Computed values

* pristine copper (111) substrate, surface Cu atom (bonded to 9 Cu, and to Cl of the adsorbate; 0.1 Å above the adsorbate-free surface's top heavy atom) beside intact adsorbed AsCl3, coverage 1.14 × 10¹⁴ cm⁻²: r2SCAN+rVV10 (remark: at best metastable, as a reacted form is lower) minimum bond distance r_min(Cu–Cu) 2.51 Å, length of the longest copper–copper bond 2.58 Å, interatomic distance of the Cu-Cl bond (substrate to adsorbate) 2.49 Å